- a-InGaZnO$_4$ at a low density of 4.75 g/cm³, In atom (bonded to 6 O; 3.85 Å from the defect) at interstitial H (charge -1; as H on metal; nearest metals In at 1.7 Å, Zn at 3.2 Å, Ga at 3.4 Å, Ga at 3.7 Å and Zn at 3.8 Å): HSE06 on r2SCAN geometries (remark: such values missed their lab check, which had only other elements; a learned potential made the glass; usually not the lowest form at this charge) ¹¹⁵In quadrupole coupling C_Q (eQV_zz/h) 407 MHz
- OH-terminated SiO$_2$(101) (α-cristobalite, single silanols, 4.9 OH nm⁻²), etch step (*CH2)SiF2(CH3) + H2O(g) → *CH3 + SiF2(CH3)(OH)(g) (H2O breaking the last Si-C back bond), 1.63 nm² surface cell: transition-state theory on HSE06-D3(BJ)//r2SCAN+rVV10 (remark: r2SCAN+rVV10 missed its lab check on barriers) base-10 logarithm of the reaction rate in s⁻¹ per unoccupied site, starting from the gaseous reactant at 1 Torr and 25 °C -26.2, base-10 logarithm of the reaction rate in s⁻¹ per unoccupied site, starting from the gaseous reactant at 1 Torr and 250 °C -14.4, base-10 logarithm of the reaction rate in s⁻¹ per unoccupied site, starting from the gaseous reactant at 1 Torr and 600 °C -8.0, log10 of the forward rate constant (s⁻¹) at 25 °C, starting from the adsorbed reactant -26.0, log10 of the forward rate constant (s⁻¹) at 250 °C, starting from the adsorbed reactant -9.7, log10 of the forward rate constant (s⁻¹) at 600 °C, starting from the adsorbed reactant -1.0
- hexagonal GaN, substitutional beryllium impurity at the gallium site, defect charge of -1: r2SCAN meta-GGA on-site IFC of Be (softest axis) 9.3 eV/Å², intermediate principal on-site spring constant k$_{mid}$ of beryllium 9.5 eV/Å², largest eigenvalue of the on-site force-constant matrix of Be 9.5 eV/Å²
- reaction Al(iPr-amd)Cl2* → AlCl2* + iPr-amd* on Al-terminated θ-CuAl2(001), iPr-amd: N,N'-diisopropylacetamidinate: rev-vdW-DF2 Al-N bond length in the transition state (breaking bond) 2.85 angstrom, imaginary frequency of the transition state (magnitude, rigid slab) 94 cm^-1, transition-state net Bader charge of the adsorbate -1.66 e, change in forward activation energy on including zero-point energy 0.02 eV
- gas-phase electron-impact dissociative ionization MnCl(CO)₄ + e⁻ → Cl⁺ + Mn(CO)₄ + 2e⁻: r2SCAN-D4//ωB97X-D3(BJ) (remark: not checked against measurements; a ground state's spin is unsure) thermochemical threshold E$_{th}$(0 K) 16.83 eV
- oxygen vacancy (V_O) in amorphous indium gallium zinc oxide with In:Ga:Zn = 2:3:1, number of atoms: 174, sample index: 8: HSE06 (relaxed in HSE06) (remark: a learned potential made the glass; not checked against measurements; the highest saddle's energy is only estimated; corrected for the glass's own relaxation) macroscopic migration barrier, highest saddle on the easiest long-range path minus deepest-site energy, q = +2 1.21 eV
- SnO$_2$:Nb (P42/mnm, 6.25% of the Sn sublattice, [Nb] = 1.7×10²¹ cm⁻³), regularly spaced neutral dopants, constrained to the pristine r2SCAN cell, no SO coupling: LAK on r2SCAN geometries (remark: the same calculation in HSE06 missed its lab check; dopant states pin the Fermi level, so the carrier count is an estimate) computed change in E$_g$ with doping (host-like valence edge to host-like conduction edge) 0.220 eV
- one Rh adatom on Rh(111) with substitutional Ge at x = 0.25 in the first atomic layer: DFT (PBEsol) (remark: the same calculation in r2SCAN+rVV10 missed its lab check on metal adatoms; the added element's arrangement is assumed) ΔE$_{ads}$ from the free atom (negative = exothermic) -5.149 eV
- hydroxylated monoclinic HfO$_2$ ($\bar{1}$11) facet with 2.3 terminal OH and 2.3 μ-OH groups per nm², Hf atom (in Br3Hf; bonded to 3 Br, and to 3 O of the surface) of reacted HfBr4 (split into Br3Hf (on Hf and O) and Br (on Hf)), coverage = 0.76/nm2: PBEsol ΔSCF on r2SCAN+rVV10 geometries (remark: its lab check passed, but had no case like this; its calibration, in a metal, may not carry over; other products may be lower; less sure for a transition metal in a compound) Hf 4f7/2 core-level binding energy (CLBE, from the surface's pre-adsorption vacuum level, aligned to one measured peak) 21.75 eV
- ZrN [Fm-3m], interstitial Ta: r2SCAN meta-GGA QTAIM atomic charge q(Ta) 0.80 e, local magnetic moment on Ta 0.0 Bohr magnetons, Ω$_{rel}$ 27.7 Å^3, shortest tantalum-nitrogen distance 2.03 angstrom, shortest tantalum-zirconium distance 2.30 angstrom
- single Zr adatom on freestanding graphene with a divacancy passivated by 4 H atoms, one per edge atom: rev-vdW-DF2 on r2SCAN+rVV10 geometries (remark: the same calculation in r2SCAN+rVV10 missed its lab check; a lower state that displaces an atom of the sheet isn't counted) binding strength at the deepest site, measured from the isolated atom (positive if bound) 3.91 eV, lowest-energy-site energy with respect to an adatom on the pristine monolayer -1.76 eV
- wurtzite AlN, complex of a substitutional oxygen impurity at the nitrogen site and a substitutional germanium impurity at the aluminum site, charge 0, atom: Al with 1 O at 1.81 Å and 3 N at 1.89 to 1.90 Å, 1.8 Å from the defect: HSE06 ΔSCF on r2SCAN geometries (remark: such values missed their lab check, which had only other elements) Al 2p BE shift vs. pristine crystal 0.32 eV
- fluorinated m-ZrO$_2$($\bar{1}$11) with 18.0 F/nm², ligand transfer F* + SiCl2(CH3)2 → Cl* + SiFCl(CH3)2, which hands Cl to a top Zr atom (originally bonded to 5 F and 3 O), 1.33 nm² surface cell: transition-state theory on r2SCAN+rVV10 (remark: this method missed its lab check on barriers; the products lie above the transition state; the starting site has a lower form; the surface is metastable, as it has a lower form) log10 of the rate per vacant site in s⁻¹ for barrier crossing from the gas phase, 1 Torr and 150 °C -7.3, log10 of the rate per vacant site in s⁻¹ for barrier crossing from the gas phase, 1 Torr and 250 °C -5.9, log10 of the rate per vacant site in s⁻¹ for barrier crossing from the gas phase, 1 Torr and 350 °C -4.9, base-10 logarithm of the forward rate constant in s⁻¹ at 150 °C, with the adsorbed state as the initial state -1.6, base-10 logarithm of the forward rate constant in s⁻¹ at 250 °C, with the adsorbed state as the initial state 0.9, base-10 logarithm of the forward rate constant in s⁻¹ at 350 °C, with the adsorbed state as the initial state 2.6
- bare Ru(0001) surface, reaction MoO2Cl2 → MoO2Cl* + Cl* at a full inhibitor layer of trimethoxy(propyl)silane (bound by Si(nPr)(OMe)3 → SiC6H15O3* + ½ H2; 1.9 per nm²), less one molecule per cell,, 1.57 nm² surface unit cell, gas-phase pressure of 10 Pa: transition-state theory on rev-vdW-DF2//r2SCAN+rVV10 (remark: not checked against measurements; an upper limit; with estimated vibrations) log10 of the reactive uptake coefficient at 400 °C 0.0
- dipolar dissociation (DD) channel e⁻ + HfF$_3$(NH$_3$) → F⁻ + [HfF$_2$(NH$_3$)]⁺ + e⁻ (gas phase): ωB97M-V//ωB97X-D3(BJ) (remark: not checked against measurements) thermochemical threshold E$_{th}$(0 K) 9.31 eV
- gaseous TaF4(NCO), name: tetrafluoro(isocyanato)tantalum: ωB97M-V//ωB97X-D3(BJ) N 2p component of the MO emptied upon vertical ionization 55 %, O 2p component of the MO emptied upon vertical ionization 32 %, F 2p component of the MO emptied upon vertical ionization 8 %, rms radius of the hole orbital for vertical ionization 1.7 angstrom
- pair of neutral N and Cs atoms in vacuum, lowest state found, E(AB) − E(A) − E(B): scalar-relativistic LDA (remark: not checked against measurements) two-body interaction energy at 1.8 Å separation -0.599 eV, two-body interaction energy at 2 Å separation -1.044 eV, two-body interaction energy at 2.2 Å separation -1.646 eV
- 4H-SiC, nitrogen–vacancy pair moving on the carbon sublattice, path: the lowest for long-range travel within one plane, charge -1: DFT (PBEsol) (remark: a rival form or path lies close; not checked against measurements) volume of migration, defined as +∂E$_m$/∂p 3.7 Å^3, slope of migration energy vs. tensile biaxial strain in the (001) plane -266 meV/%, min. dE_m/dε over orientations (uniaxial stress ∥ [100], tensile ε > 0) -184 meV/%, (∂E$_m$/∂ε)_max over orientations, uniaxial stress along [100], tension positive -53 meV/%
- otherwise H-covered Si(001) with a (2×1) reconstruction, reaction GeH3CH3(g) → GeH2CH3* + H* (dissociative adsorption) at the two atoms of one dimer (bare Si and bare Si), 2.36 nm² surface cell: HSE06-D3(BJ)//r2SCAN+rVV10 with a CCSD(T) cluster correction (remark: not checked against measurements) adsorption energy before reaction, E(adsorbed) − E(separated) -0.45 eV, reaction energy ΔE, separated reactants → product -2.59 eV
- pristine Mo(110), C atom (bonded to H and 2 C; one of 2 alike) of intact adsorbed RuCp2, coverage = 0.89/nm2: PBEsol ΔSCF on r2SCAN+rVV10 geometries (remark: not checked against measurements; partly dissociated, with a bond stretched by over 18%) chemical shift of the carbon 1s binding energy relative to C with one H, 2 C and one Ru as neighbours in ruthenocene vapour, with the surface's pre-adsorption work function added -1.48 eV
- model 2 of the a-SiO$_2$/a-InGaZnO$_4$ interface with a nearby O vacancy and added H, in the amorphous InGaZnO$_4$, 6.6 Å away from interface 1: r2SCAN meta-GGA (remark: one site in one model; shallow levels aren't counted; the passivant doesn't stay bonded at the defect; includes a wider rearrangement of the stack; its depth differs with its charge) lowest-formation-energy charge state across the whole amorphous InGaZnO$_4$ band gap 3 e
- amorphous 1:2:1 indium-gallium-zinc oxide, O atom (bonded to 1 In, 1 Ga and 1 Zn at 1.83 to 2.16 Å), pristine structure from quench run 2: LAK on r2SCAN geometries (remark: such values missed their lab check; a learned potential made the glass) electric quadrupole coupling constant C_Q of the O-17 nucleus 4.21 MHz
- Ir(111) surface with a 1/4 ML (2×2) oxygen overlayer in fcc hollow sites, C atom (bonded to 3 H and C) of intact adsorbed Pt(MeCp)Me3, coverage = 0.98/nm2: PBEsol ΔSCF on r2SCAN+rVV10 geometries (remark: its lab check passed, but had no case like this) C 1s core-level binding energy relative to E$_F$ (calibrated against one experimental peak) 285.05 eV
- hexagonal La2O3 [P-3m1], vacancy of O next to interstitial H, in its lowest form at each charge: HSE06 hybrid DFT (remark: the spin is unsure; the supercell may bias an open shell's anisotropy; not checked against measurements) P$_{min}$ (q = -2, E$_F$ at VBM), lowest principal value of the elastic dipole tensor P$_{ij}$ (P > 0 for expansion) 2.8 eV, elastic dipole P$_{mid}$ (intermediate eigenvalue, positive for outward expansion of the crystal), charge -2, E$_F$ = VBM 7.6 eV, largest principal elastic dipole component, q = -2, Fermi level referenced to and set at the VBM (positive sign for lattice dilation) 7.6 eV
- pair of neutral Co and Sn atoms in vacuum, lowest unrestricted SCF solution located: scalar-relativistic MP2 (remark: unlike r2SCAN's) net number of unpaired electrons at 0.7 Å 1
- IrSi [Pnma], free-standing 0.42 nm diameter [001] nanowire, 6 atoms per repeat, as Ir3Si3: r2SCAN meta-GGA (remark: partly reconstructed from the ideal cut; magnetic here, unlike the bulk, perhaps spuriously) average bond length change upon relaxation from the ideal cut -6.3 %, max. NW cross-sectional width (nucleus to nucleus) 3.2 angstrom
- an adlayer of (CH3)3CN on N-terminated ε-TaN(10-11), 1.12 nm² cell: rev-vdW-DF2 (remark: not checked against measurements; a forced packing, past saturation) mean energy of formation per adspecies at a surface density of 4.5 nm⁻², relative to CH$_4$(g), NH$_3$(g) and H$_2$(g) 2.19 eV
- GeO$_2$ on (111) germanium, Ge atom (bonded to 1 O at 1.80 Å and 3 Ge at 2.44 to 2.49 Å; 1.0 Å into the Ge from the interface) in a stack: HSE06 ΔSCF (remark: atoms' shifts narrowly missed their lab check; one small model of the interface) Ge 2p core-electron binding energy shift (ΔCEBE), with the average inside the germanium set to zero 0.55 eV
- bare TiN(100) surface, reaction Mo(PhEt)2 → C16H19Mo* + H* (by C-H scission, with the H going to the surface's N; Mo(PhEt)2 = bis(ethylbenzene)molybdenum), 1.16 nm² supercell: optB88-vdW//r2SCAN+rVV10 (remark: not checked against measurements; a structure isn't fully relaxed) E(adsorbed products) − E(separated reactants) -0.34 eV
- clean monoclinic WO$_3$(001), ordered monolayer of the carboxylic acid C9H18O2 (R-COOH → RCOO* + H*, R = octyl, H* on a surface anion), surface density 1.84 molecules per nm², 1 in each cell: r2SCAN+rVV10 on rev-vdW-DF2 geometries (remark: not checked against measurements; protons moved, so the layer isn't quite the equation's product) monolayer formation energy per molecule from the uncoated substrate and the vapor (negative values favorable) -1.88 eV
- Cu(111) + adatom, reaction CuCl(PMe3)* → CuCl(PMe3)(g) at the added Cu atom (originally bonded to 3 Cu), 1.37 nm² surface cell: RPBE//r2SCAN+rVV10 (remark: not checked against measurements) etch product desorption energy 0.38 eV
- cation-deficient wurtzite Al$_{0.67}$Sc$_{0.33}$N with 2.08% of cation sites vacant to compensate Ti on 6.25% of cation sites, zero external stress, single Al$_{28}$Sc$_{16}$Ti$_3$N$_{48}$ SQS cell, concerted ferroelectric switching via layered hexagonal geometry: DFT-LDA (remark: not checked against measurements) activation barrier for ferroelectric switching 14.9 meV per formula unit, total energy change on polarization reversal with the dopant configuration frozen 10.7 meV per formula unit, ½ΔP on switching, c-axis component 78.0 μC/cm2